{"compound": "β-Si₃N₄", "space_group": "P6₃/m", "system": "Fe substituting for Si (Fe_{Si}), charge -2, spin 2, about Cs symmetry, nucleus: N with 2 Si at 1.65 Å and 1 Fe at 1.95 Å, 1.95 Å from the atom with the most spin", "method": "hybrid DFT (HSE06)", "principal ¹⁴N hyperfine value (smallest in size) [MHz]": 1.64, "principal ¹⁴N hyperfine value (middle in size) [MHz]": 2.68, "principal ¹⁴N hyperfine value (largest in size) [MHz]": 3.97, "core-polarization part of the isotropic ¹⁴N hyperfine coupling [MHz]": -0.57}
{"compound": "wurtzite AlN", "space_group": "P6₃mc", "system": "O substituting for N (O_{N}), charge 0, spin 1/2, about Cs symmetry, nucleus: N with 4 Al at 1.87 to 1.89 Å, 1.89 Å from the atom with the most spin, mean of 4 alike", "method": "hybrid DFT (HSE06)", "remark": "this charge is never the stable one", "principal ¹⁴N hyperfine value (smallest in size) [MHz]": 30.1, "principal ¹⁴N hyperfine value (middle in size) [MHz]": 30.3, "principal ¹⁴N hyperfine value (largest in size) [MHz]": 35.6, "core-polarization part of the isotropic ¹⁴N hyperfine coupling [MHz]": -1.08}